According to r²SCAN, Ge15 Hf24 Zn1 [Imm2] has a volume of 18.7 Å³ per atom.